Computed values

| Formula | Symmetry | Theory | Remark | Result |
|---|---|---|---|---|
| Al(111)/PrMg₂(111) junction | - | r²SCAN+rVV10 | - | work of separation per unit area 2.02 J/m2; shortest interatomic distance across the interface 2.81 Å; Φ(Al) − Φ(PrMg₂) 0.883 eV |
| amorphous Ca0.8Al0.2O1.1 on GaN | - | r²SCAN with hybrid band edges | a learned potential made the glass; this method failed a lab check: barrier for electrons | conduction band discontinuity ΔE_c (positive if higher in Ca₀.₈Al₀.₂O₁.₁) 1.40 eV |
| ZnSe(110)/RbLuS₂(101̄4) junction | - | r²SCAN+rVV10 | - | work of separation per unit area 0.526 J/m2; shortest interatomic distance across the interface 2.37 Å; interface dipole Δ 1.23 eV |
| MoTeSe/MoS₂ heterobilayer | - | r²SCAN+rVV10 with HSE06 band edges | - | conduction band discontinuity ΔE_c (positive if higher in MoTeSe) -0.0212 eV |
| MnO₂(100)/NiO(100) heterostructure | - | r²SCAN+rVV10 with HSE06 band edges | - | valence band discontinuity ΔE_v (positive if higher in MnO₂) 0.0449 eV; conduction band discontinuity ΔE_c (positive if higher in MnO₂) -2.81 eV |
| Ta₂C(101̄0)/AlN(101̄0) junction | - | r²SCAN+rVV10 | - | shortest interatomic distance across the interface 2.00 Å; interface dipole Δ 0.544 eV |
| Pd₇Se₂(100)/Ti₅Al₂C₃(0001) junction | - | r²SCAN+rVV10 | - | work of separation per unit area 4.46 J/m2; shortest interatomic distance across the interface 2.43 Å; Φ(Pd₇Se₂) − Φ(Ti₅Al₂C₃) 0.212 eV |
| Nb₃TaLi₄O₁₂ | R3 | r2SCAN | - | formation energy from the elements -2.83 eV per atom |
| HfNi₂Sb | P6₃/mmc | PBEsol | - | average volume per atom 15.3 Å3/atom |
| Ti₂AlN(0001)/rhombohedral Ga₂O₃(0001) junction | - | r²SCAN+rVV10 | - | shortest interatomic distance across the interface 2.30 Å; interface dipole Δ 1.47 eV |
| Sn₂Mg₃O₇ | Cmc2₁ | HSE06 | - | smallest vertical energy difference, up to 5 eV, between the electron band and the next band near the conduction band edge in HSE06 2.19 eV |
| CaFI on ZrSSe | - | r²SCAN+rVV10 | - | E_b 11.2 meV/Å^2; interfacial distance 3.66 Å; interface dipole Δ -0.104 eV |
| Au(100) on a rhombohedral CuAlO₂(011̄2) substrate | - | r²SCAN+rVV10 with HSE06 band edges | this method failed a lab check: a barrier's change between two metals on one substrate | φ_Bn 2.00 eV; φ_Bp 1.50 eV |
| interface of GaSb with InAsSb (Sb fraction 0.5625) on a (110) GaSb substrate | - | HSE06 + spin-orbit coupling | - | conduction band discontinuity ΔE_c (positive if higher in InAs₀.₄₃₇₅Sb₀.₅₆₂₅) -0.519 eV; calculated band gap of GaSb 0.593 eV |
| R-3m NaTlO2(10-14) on P63/mmc WSe2(0001) | - | r²SCAN+rVV10 with HSE06 band edges | - | valence band discontinuity ΔE_v (positive if higher in NaTlO₂) -0.988 eV; conduction band discontinuity ΔE_c (positive if higher in NaTlO₂) -0.577 eV |
| Pnma NdBO3(011) on P42/mnm TiO2(100) | - | r²SCAN+rVV10 with HSE06 band edges | 4f levels left out | valence band discontinuity ΔE_v (positive if higher in NdBO₃) 2.03 eV; conduction band discontinuity ΔE_c (positive if higher in NdBO₃) 5.08 eV |